[vdW-DF2] Ni5Mn (Cmmm) (remark: doubtful: it includes the strain energy of another functional's geometry): E_f = 0.0 eV atom⁻¹
[SOGGA] Hf5ZrGa2O2 (Amm2): E_f = -1.4 eV atom⁻¹
[r2SCAN] Al2Pt5Ni (I4/mmm): E_f = -0.7 eV atom⁻¹
[r2SCAN] PtCs2F4BrCl (I4mm): E_f = -2.1 eV atom⁻¹
[HSE06] Al3CuPd2La3 (P-62m) (remark: doubtful: it includes the strain energy of another functional's geometry): E_f = -0.8 eV atom⁻¹
[r2SCAN] RuIr5Ga4 (P4/mmm): E_f = -0.3 eV atom⁻¹
[r2SCAN] Ga3Pd2PtMg3 (P-62m): E_f = -0.6 eV atom⁻¹
[PET-OMAD-S (machine-learned potential)] SnTa2 (I4/mmm): E_f = 0.0 eV atom⁻¹
[PBEsol] Mo4W2Ta2Ti (C2/m): E_f = -0.1 eV atom⁻¹
[LDA] Ge3O4 (Pbam) (remark: doubtful: it includes the strain energy of another functional's geometry): E_f = -1.6 eV atom⁻¹
[r2SCAN] GaAl3Sb4 (P-43m): E_f = -0.2 eV atom⁻¹
[r²SCAN+rVV10] Co21Mn2B6 (Fm-3m) (remark: doubtful: it includes the strain energy of another functional's geometry): E_f = -0.1 eV atom⁻¹